DFT results

compound & symmetry & method & bulk modulus [GPa] \\
\hline
PbSe$_2$O$_5$ & P2$_1$/c, No. 14 & r2SCAN+rVV10 & 30 \\
Al$_8$ZrC$_7$ & R$\bar{3}$m, No. 166 & r2SCAN & 179 \\